DFT results

GGA-PBEsol run on HfSiO4 [P-3m1], under an applied pressure of 2 GPa finished: harmonic mean of the directional hole effective masses = 1.317 m_e
GFN1-xTB (tight binding) run on HfGeSi4N8 [Pm] (remark: doubtful) finished: harmonic mean of the directional hole effective masses = 2.459 m_e
GGA-PBE run on PbZrO3 [Amm2], -1.6% uniaxial strain along [100] finished: harmonic mean of the directional hole effective masses = 0.589 m_e, strain energy Es = 2.224 meV atom⁻¹, σ_uniaxial (tensile > 0) = -2.904 GPa
GGA-PBE run on B2S2Te [I41md] (remark: doubtful) finished: harmonic mean of the directional hole effective masses = 0.921 m_e
r²SCAN run on Li2SrSnS4 [I-42m], at 3 GPa finished: harmonic mean of the directional hole effective masses = 0.792 m_e
mBJ run on Sc2CH2 [I-4m2] finished: harmonic mean of the directional hole effective masses = 0.647 m_e
GGA-PBEsol run on Sr3ReH7 [P63/mmc], +3% uniaxial strain along [0001] finished: harmonic mean of the directional hole effective masses = 2.357 m_e, strain energy Es = 3.279 meV atom⁻¹, σ_uniaxial (tensile > 0) = 2.571 GPa
GFN1-xTB (tight binding) run on ordered Hf0.25Ti0.75O2 [Cm], (001) plane strained biaxially by -3.6% (remark: doubtful) finished: harmonic mean of the directional hole effective masses = 4.331 m_e
GGA-PBE run on Zn2MgO3 [Cmc21], under biaxial strain of +2% in the (010) plane, other dimensions fixed (remark: doubtful) finished: harmonic mean of the directional hole effective masses = 0.778 m_e
LDA run on Br2Cl3F3 [Cm], (001) plane strained biaxially by +0.75% (remark: doubtful: it relaxed to a cell whose proportions differ from the given one's by over 8%) finished: harmonic mean of the directional hole effective masses = 1.836 m_e, strain energy Es = 0.137 meV atom⁻¹, average in-plane stress (σxx + σyy)/2 (tensile > 0) = 0.139 GPa
GGA-PBEsol run on InScYN3 [Imm2] (remark: doubtful) finished: harmonic mean of the directional hole effective masses = 0.612 m_e
GGA-PBEsol run on HfGeSiO6 [P2] (remark: doubtful) finished: harmonic mean of the directional hole effective masses = 2.572 m_e
MS2 run on Pb7S6Se [R3m] finished: harmonic mean of the directional hole effective masses = 0.763 m_e
GGA-PBEsol run on YAl2InN4 [I-4m2] finished: harmonic mean of the directional hole effective masses = 0.357 m_e
GGA-PBEsol run on ordered W0.5Mo0.5Se2, atomically thin sheet, with the lattice vectors of WMoS4 finished: harmonic mean of the directional hole effective masses = 0.638 m_e
GGA-PBEsol run on Sr2HfGeO6 [Fm-3m] (remark: doubtful) finished: harmonic mean of the directional hole effective masses = 1.151 m_e
WC run on ordered Mg0.25Cd0.75Se [Amm2], with the lattice vectors of MgCd3S4 finished: harmonic mean of the directional hole effective masses = 0.292 m_e
GGA-PBE run on Sn2ZrBa3O9 [Pmmm], with the lattice vectors of Ba3ZrTi2O9 (remark: doubtful) finished: harmonic mean of the directional hole effective masses = 1.209 m_e
GGA-PBEsol run on VTa3O10 [Amm2] (remark: doubtful) finished: harmonic mean of the directional hole effective masses = 5.800 m_e
r²SCAN run on In2SiGeO7 [Cm] (remark: doubtful) finished: harmonic mean of the directional hole effective masses = 2.478 m_e
LDA run on SnZr3Ba4O12 [Im-3m] (remark: doubtful) finished: harmonic mean of the directional hole effective masses = 1.123 m_e
r²SCAN run on LuNaS2 [R-3m], under +3.6% shear between [1-100] and [11-20] finished: harmonic mean of the directional hole effective masses = 0.555 m_e, strain energy Es = 4.095 meV atom⁻¹, shear stress τ = 1.687 GPa
GGA-PBE run on ScPb2TaO6 [Pmm2] (remark: doubtful) finished: harmonic mean of the directional hole effective masses = 0.576 m_e
r²SCAN run on ZnGeN2 [R-3m], (10-10) plane strained biaxially by +1.5% (remark: doubtful) finished: harmonic mean of the directional hole effective masses = 0.618 m_e
GGA-PBE run on ordered In0.5Al0.5P [P-4m2], -3% strain along [001], no Poisson relaxation finished: harmonic mean of the directional hole effective masses = 0.258 m_e, strain energy Es = 7.033 meV atom⁻¹, σ_uniaxial (tensile > 0) = -3.173 GPa
GGA-PBEsol run on ordered Hf0.25Zr0.75O2 [I-42m], under an applied pressure of 6 GPa (remark: doubtful) finished: harmonic mean of the directional hole effective masses = 1.176 m_e
GGA-PBE run on KTa3O8 [Pmmn] (remark: doubtful) finished: harmonic mean of the directional hole effective masses = 5.855 m_e
LDA run on ordered BiSbS1.5Te1.5 [Cm], (010) plane strained biaxially by +1% finished: harmonic mean of the directional hole effective masses = 0.189 m_e
WC run on BeCd2HgTe4 [Pmm2] finished: harmonic mean of the directional hole effective masses = 0.159 m_e
GGA-PBE run on InGaAlN3 [Cmc21] (remark: doubtful) finished: harmonic mean of the directional hole effective masses = 0.541 m_e
GGA-PBE run on BiLiO3 [R-3c] (remark: doubtful) finished: harmonic mean of the directional hole effective masses = 0.553 m_e
rev-vdW-DF2 run on Mo2SSe3 [Imm2], -1% biaxial strain in the (010) plane finished: harmonic mean of the directional hole effective masses = 1.022 m_e, strain energy Es = 3.029 meV atom⁻¹, average in-plane stress (σxx + σyy)/2 (tensile > 0) = -2.334 GPa